Computed values

Sc2In2BN5 (space group R3m) by GGA-PBEsol -> conduction-band effective mass 0.35 m_0
SrCu3InTe4 (space group Ama2) by TASK -> conduction-band effective mass 0.54 m_0
Ca2NbBiO6 (space group R3) by GGA-PBEsol -> conduction-band effective mass 1.73 m_0
TiSn2S3Se3 (space group R3) by r2SCAN+D3(BJ) (remark: doubtful: the gap is so narrow that the bands may be inverted) -> conduction-band effective mass 0.55 m_0
BaSrSbBr (space group R3m) by r2SCAN+rVV10+SOC -> conduction-band effective mass 0.41 m_0
ilmenite-type ZnTiO3 (space group R-3) by GGA-PBEsol (remark: doubtful) -> conduction-band effective mass 3.25 m_0
TeAsBr (space group P3m1) by HSE06+D3 (remark: doubtful: two programs disagree under rev-vdW-DF2) -> conduction-band effective mass 0.22 m_0
CaOF (space group C2/m) by PBEsol+D3(BJ)-ATM -> conduction-band effective mass 1.34 m_0
Ruddlesden–Popper K2SrTa2O7 by GGA-PBEsol -> conduction-band effective mass 0.42 m_0
ordered Sn1.5Ge1.5Cl8 (space group P1) by rVV10 (remark: doubtful) -> conduction-band effective mass 3.39 m_0
barium oxide (BaO) (space group Pm-3m), at the lattice parameters of SrO by r2SCAN meta-GGA (remark: doubtful) -> conduction-band effective mass 0.41 m_0; vs measured: unstrained BaO (phase not stated): electron mass = 0.86 m_e (500 to 700 K, polaron, Hall mobility)
ZrPt2S2Se4 (space group Cm) by TASK (remark: doubtful) -> conduction-band effective mass 0.88 m_0
Cd5HgSSe5 (space group R3) by GGA-PBEsol -> conduction-band effective mass 0.04 m_0
GaNF (space group C2/m) by HSE06 hybrid DFT -> conduction-band effective mass 0.77 m_0
ordered Zn0.5Mg0.5S0.25Se0.75 (space group P3m1) by GGA-PBEsol -> conduction-band effective mass 0.14 m_0
Si2CN4 (space group Aea2) by GLLB-SC -> conduction-band effective mass 1.13 m_0